We ran PET-OMAD-S (machine-learned potential) on antifluorite potassium oxide in Fm-3m, no. 225 and found that its polycrystalline longitudinal sound velocity is 4.382 km s⁻¹, its transverse acoustic velocity v_T in polycrystalline form is 2.258 km s⁻¹ and its elastic-constant Debye temperature T_D is 272.2 K.

When Cd3Hg3S5Se in Cm, no. 8 is calculated with PBEsol, the ⟨d_NN⟩ (Hg site, 4-fold coordination) is 2.571 Å.

We ran PBE on ordered W0.75Mo0.25Te2 in P-6m2, no. 187 (+2.4% strain along [11-20], no Poisson relaxation) (remark: doubtful) and found that its directionally averaged hole effective mass (harmonic mean) is 1.108 m₀.

We ran SevenNet-0 (machine-learned potential) on Ag2LuMnO4 in C2/m, no. 12 and found that its min. optical phonon freq. at Γ (imag. as negative) is -192.2 cm-1.

When Fe2Mn3O8Ti in C2/m, no. 12 is calculated with PBE+U, the enthalpy of formation is -2.2 eV per atom.

We ran PBEsol on In2LuSi in P4/mmm, no. 123 and found that its calculated bandgap is 0.0 eV.

We ran WC on GaRhTi2 in Pmmm, no. 47 and found that its N(E) within ~0.2 eV of E_F is 1.007 states/eV per atom and its average Fermi velocity is 2.868 10⁵ m/s.

When ReV2WZr2 in C2/m, no. 12 is calculated with PET-OMAD-S (machine-learned potential), the enthalpy of formation is -0.2 eV per atom.

We ran PBEsol on ordered In0.5Al0.5N in P3m1, no. 156 (+1.5% uniaxial deformation along [0001]) and found that its lattice parameter a is 3.292 Å, its length of lattice vector c is 5.524 Å, its crystallographic density D_x is 5.440 g/cm³, its average nearest-neighbour interatomic distance is 1.960 Å, its minimum distance from In to its nearest neighbors is 2.098 Å and its distance from indium to the furthest atom in its first coordination sphere is 2.188 Å.

When GeSi3O8 in C2 (-1.5% uniaxial strain along [010]) is calculated with optB88-vdW, the calculated lowest direct bandgap is 4.775 eV.

We ran PET-OMat-S (machine-learned potential) on CdZnTe2 in P-4m2 (+1.2% biaxial strain in the (110) plane) and found that its V/N is 33 Å³ per atom.

When InGaSc2N4 in P-42m (on the lattice of InGaAl2N4) is calculated with PBE+D2, the calculated lowest direct bandgap is 2.419 eV.

We ran rigid-ion Morse (force field) on ZrGeO4 in P4/nbm and found that its Hill shear modulus is 94.49 GPa, its aggregate Young's modulus Y (VRH) is 253.0 GPa, its Poisson's ratio ν_H in the Hill approximation is 0.339, its polycrystalline longitudinal sound velocity is 7.990 km s⁻¹, its transverse acoustic velocity v_T in polycrystalline form is 3.944 km s⁻¹ and its elastic-constant Debye temperature T_D is 604.3 K.

When TaWO4 in I41md is calculated with PBEsol, the N(E) within ~0.4 eV of E_F is 0.313 states/eV per atom.

When ordered PbSn2S0.5Se2.5 in Cm, no. 8 is calculated with r2SCAN, the V/N is 28 Å³ per atom.

We ran PET-OMat-S (machine-learned potential) on GaAlAs2 in P3m1 (-0.8% biaxial strain in the (0001) plane) (remark: without LO-TO splitting) and found that its highest-frequency Γ mode without LO–TO splitting is 351 cm-1.